First-principles data

| formula | symmetry | system | theory | E$_{surf}$ [J/m2] |
|---|---|---|---|---|
| La$_4$N$_4$OY | No. 87 | (001) facet | r2SCAN+rVV10 | 0.88 |
| SrNiGa2Ge | I4mm | (110) surface, no spin | r²SCAN | 1.03 |